First-principles data

Crystal  Case  Theory  Remark  Result
the gas-phase silylation NiCl2 + SiH4 → Ni(SiH3)Cl + HCl  -  r²SCAN-D4//ωB97X-D3(BJ)  not checked against measurements; the saddle lies below the separated products  activation enthalpy ΔH‡ at 298 K for the triplet pathway from isolated reactants 88.8 kJ/mol
the gas-phase oxidative addition RhCl(CO) + H2O → RhH(OH)Cl(CO)  -  PW6B95-D3(BJ)//ωB97X-D3(BJ)  the same calculation in ωB97M-V missed its lab check on activation energies  ΔH‡ (298 K, singlet path, vs. separated reactants) 49.0 kJ/mol
formation of Ta(N(CH3)2)Cl4 and SiH3Cl from TaCl5 and SiH3N(CH3)2 by gas-phase ligand exchange  -  r²SCAN-D4//ωB97X-D3(BJ)  not checked against measurements  ΔH‡ (298 K, singlet path, vs. separated reactants) 16.9 kJ/mol
the gas-phase reaction cyclo[CH2CH2CH2CH2CH2CH2CH2CH2] → cyclo[CH2CH2CH2CH2CH2CH2CHCH] + H2  -  ωB97M(2)//PBE0-D3(BJ)  the same calculation in ωB97M-V missed its lab check on main-group barriers  enthalpy of activation at 298 K for a single step 486.1 kJ/mol
gas-phase reaction B(iPr)3 → BH(iPr)2 + propene  -  r²SCAN-D4//PBE0-D3(BJ)  the same calculation in ωB97M-V missed its lab check  ΔH‡ (298 K), one step 122.5 kJ/mol
gas-phase reaction Ru(cymene) + Si(OH)(NH2)3 → RuH(OSi(NH2)3)(cymene)  second reactant: a molecular model of a silanol on nitride; surface modeled: silicon nitride; cymene: p-cymene  PW6B95-D3(BJ)//ωB97X-D3(BJ) (ωB97X-V for some structures)  not checked against measurements; another of the model's groups binds in the highest saddle, which may lie too low  ΔH‡ (298 K, singlet path, vs. separated reactants) -85.2 kJ/mol
gas-phase ligand exchange Si(CH3)3(N(CH3)2) + SiH3N(CH3)2 → Si(CH3)2(N(CH3)2)2 + SiH3CH3  -  r²SCAN-D4//ωB97X-D3(BJ)  not checked against measurements  ΔH‡ (298 K, singlet path, vs. separated reactants) 205.2 kJ/mol
the gas-phase reaction Al(CH3CH(CH2)CH3)2(CH3O) → Al(CH3CH(CH2)CH3)(CH3O)(CH3) + CH3CHCH2  -  r²SCAN-D4//PBE0-D3(BJ)  the same calculation in ωB97M-V missed its lab check on main-group barriers  enthalpy of activation at 298 K for a single step 135.9 kJ/mol
gas-phase reaction Ru(Me-amd)2(CO)2 → RuH(Me-amd)(CO)2 + CH3NC(CH3)NCH2  Me-amd: N,N'-dimethylacetamidinate  PBE0-D3(BJ)  the same calculation in ωB97M-V missed its lab check on main-group barriers; the saddle lies below the separated products; a bond opens before this saddle, over an unknown barrier  enthalpy of activation at 298 K for a single step 126.4 kJ/mol; one-step entropy of activation (298 K, 1 bar) -16 J/(mol K)
reaction of In(CH3)3 with CH3OH to form In(CH3O)(CH3)2 and CH4 in the gas phase  -  PW6B95-D3(BJ)//ωB97X-D3(BJ)  the same calculation in ωB97M-V missed its lab check on activation energies  ΔH‡ (298 K, singlet path, vs. separated reactants) 34.6 kJ/mol
gas-phase reaction BH3 → BH + H2  -  r²SCAN+rVV10//ωB97M-V  the same calculation in ωB97M-V missed its lab check on main-group barriers; the saddle lies below the separated products  enthalpy of activation at 298 K for a single step 355.9 kJ/mol
gas-phase reaction Sn(NMe2)4 + H2S → Sn(NMe2)3(SH) + HNMe2  -  ωB97M(2)//PBE0-D3(BJ)  not checked against measurements; the reactants first form a complex; the barrier from the reactants' complex may be much higher  ΔH^‡ at 298 K for one step, referenced to isolated reactants -2.4 kJ/mol
the gas-phase reaction Si(CH3)3(NHSi(CH3)3) + Si(OH)(OSiH3)3 → Si(OH)(CH3)3 + Si(CH3)3(NHSi(OSiH3)3)  second reactant: a molecular model of a lone silanol; surface modeled: silica  PW6B95-D3(BJ)//ωB97X-D3(BJ)  not checked against measurements  ΔH‡ (298 K, singlet path, vs. separated reactants) 78.3 kJ/mol
the gas-phase reaction CH3CH2SH + SiH(NH2)3 → H2 + Si(NH2)3(SCH2CH3)  second reactant: a molecular model of a hydride on nitride; surface modeled: silicon nitride  CCSD(T)//ωB97X-D3(BJ)  not checked against measurements  ΔH‡ (298 K, singlet path, vs. separated reactants) 157.7 kJ/mol
the gas-phase reaction LaH3 + NH3 → LaH2(NH2) + H2  -  ωB97M-V//PBE0-D3(BJ)  not checked against measurements; the reactants first form a complex; the barrier from the reactants' complex may be much higher  ΔH^‡ at 298 K for one step, referenced to isolated reactants -59.3 kJ/mol; one-step Gibbs activation energy at 298 K and 1 bar with respect to the free reactants -19 kJ/mol; one-step Gibbs activation energy at 500 K and 1 bar with respect to the free reactants 9 kJ/mol; one-step Gibbs activation energy at 700 K and 1 bar with respect to the free reactants 35 kJ/mol
gas-phase reaction Hf(CH3)2Cp2 + SiH3OH → Hf(OSiH3)(CH3)2Cp + CpH  second reactant: a molecular model of a lone silanol, in its smallest model; surface modeled: silica  r²SCAN-D4//ωB97X-D3(BJ)  not checked against measurements; part of the path wasn't followed, so the barrier may be higher  ΔH‡ (298 K, singlet path, vs. separated reactants) 49.1 kJ/mol
the gas-phase reaction CH2F2 → CHF + HF  -  optB88-vdW//PBE0-D3(BJ)  the same calculation in ωB97M-V missed its lab check on main-group barriers; the saddle lies below the separated products  enthalpy of activation at 298 K for a single step 294.4 kJ/mol
oxo-transfer reaction WO2Cl2 + CO → WOCl2 + CO2 in the gas phase  -  ωB97M-V//ωB97X-D3(BJ)  this method missed its lab check on activation energies; strong spin-orbit coupling is left out  activation enthalpy ΔH‡ at 298 K for the triplet pathway from isolated reactants 295.0 kJ/mol
gas-phase ligand-exchange reaction CrO2Cl2 + AlH3 → CrH(O)2Cl + AlH2Cl  -  r²SCAN-D4//ωB97X-D3(BJ)  not checked against measurements  ΔH‡ (298 K, singlet path, vs. separated reactants) -23.2 kJ/mol
gas-phase silylation Ir(EtCp)(chd) + SiH4 → Ir(SiH3)(chd) + EtCpH  EtCpH: 1-ethylcyclopentadiene, chd: 1,3-cyclohexadiene  PBE0-D3(BJ)//ωB97X-D3(BJ)  not checked against measurements; the saddle lies below the separated products; part of the path wasn't followed, so the barrier may be higher  ΔH‡ (298 K, singlet path, vs. separated reactants) 87.4 kJ/mol
gas-phase reaction Ta(OtBu)5 + H2S → Ta(OtBu)4(SH) + tBuOH  -  PBE0-D3(BJ)  not checked against measurements; the saddle lies below the separated products; the barrier from the reactants' complex may be much higher  ΔH^‡ at 298 K for one step, referenced to isolated reactants -5.9 kJ/mol; ΔS_act at 298 K, 1 bar (one step, reactants at infinite separation) -177 J/(mol K)
gas-phase reaction SeH(NHtBu) → SeH(NH2) + Me2C=CH2  -  r²SCAN-D4//PBE0-D3(BJ)  not checked against measurements  ΔH‡ (298 K), one step 226.1 kJ/mol
the gas-phase reaction Ir(MeCp)(C2H4)2 + NH3 → Ir(NH2)(C2H4)2 + MeCpH  -  r²SCAN-D4//PBE0-D3(BJ)  not checked against measurements; the saddle lies below the separated products; the barrier from the reactants' complex may be much higher  ΔH^‡ at 298 K for one step, referenced to isolated reactants 125.6 kJ/mol
gas-phase reaction SiMe3(OEt) + H2O → SiMe2(OH)(OEt) + CH4  -  ωB97M-V//PBE0-D3(BJ)  not checked against measurements; the barrier from the reactants' complex may be much higher  ΔH^‡ at 298 K for one step, referenced to isolated reactants 178.3 kJ/mol; one-step Gibbs activation energy at 298 K and 1 bar with respect to the free reactants 225 kJ/mol; one-step Gibbs activation energy at 500 K and 1 bar with respect to the free reactants 257 kJ/mol; one-step Gibbs activation energy at 700 K and 1 bar with respect to the free reactants 289 kJ/mol